First-principles data

[HSE12] Ce₂Ir₃PdSi₄ in P-4m2, No. 115: average DOS within approximately ±0.2 eV of the Fermi level = 0.395 states/eV per atom, spin polarization near the Fermi level = -8.26 %, largest local magnetic moment (spin contribution) = 0.962 μB
[r²SCAN-L] HfCuIn in P-62m, +1.5% biaxial strain in the (0001) plane: average DOS within approximately ±0.2 eV of the Fermi level = 0.417 states/eV per atom, energy relative to the unstrained structure = 3.967 meV per atom, mean in-plane normal stress in the tension-positive convention = 2.300 GPa
[PBEsol+SOC] NpAu₂Si₂ in I4/mmm, No. 139: average DOS within approximately ±0.2 eV of the Fermi level = 1.450 states/eV per atom, largest local magnetic moment (spin contribution) = 3.366 μB, largest single-atom μ_orb (magnitude) = 3.480 μB
[r2SCAN] Y₂ScInP₄ in I-4m2, No. 119: average DOS within approximately ±0.2 eV of the Fermi level = 0.058 states/eV per atom
[HISS] SnHfMoS₆ in P3m1, No. 156, P = 2 GPa: average DOS within approximately ±0.2 eV of the Fermi level = 0.142 states/eV per atom
[PBEsol] CrPd₂Ag in P4/mmm, No. 123, P = 8 GPa: average DOS within approximately ±0.2 eV of the Fermi level = 0.782 states/eV per atom, Fermi-surface average of v_F = 3.081 10⁵ m/s, spin polarization near the Fermi level = 76.57 %, largest local magnetic moment (spin contribution) = 3.110 μB, orbital contribution to the magnetic moment of the most magnetic element = 0.006 μB
[r2SCAN] Sr₂RuPbO₆ in P4/mmm, No. 123: average DOS within approximately ±0.2 eV of the Fermi level = 0.166 states/eV per atom, spin polarization near the Fermi level = -33.35 %, largest local magnetic moment (spin contribution) = 1.544 μB
[rev-vdW-DF2] MnPtFe₆ in P-6m2, No. 187: average DOS within approximately ±0.2 eV of the Fermi level = 1.327 states/eV per atom, spin polarization near the Fermi level = -67.75 %, largest local magnetic moment (spin contribution) = 3.290 μB
[LDA] Zr₅Pt₄Au in P4/mmm, No. 123: average DOS within approximately ±0.2 eV of the Fermi level = 0.953 states/eV per atom
[r2SCAN] In₃Ag₂Co₂Sb₃ in P3m1, No. 156, P = 2 GPa: average DOS within approximately ±0.2 eV of the Fermi level = 0.485 states/eV per atom
[PBEsol] Ti2Ta5 in I4/mmm, -3.6% biaxial strain in the (100) plane: average DOS within approximately ±0.2 eV of the Fermi level = 1.617 states/eV per atom, energy relative to the unstrained structure = 28.46 meV per atom, mean in-plane normal stress in the tension-positive convention = -6.402 GPa
[PBEsol] Al₅P₄Sb in R3m, No. 160, under uniaxial strain of -0.75% in the [0001] direction: average DOS within approximately ±0.2 eV of the Fermi level = 0.056 states/eV per atom, energy relative to the unstrained structure = 0.526 meV per atom, axial stress under uniaxial loading (tensile positive) = -0.979 GPa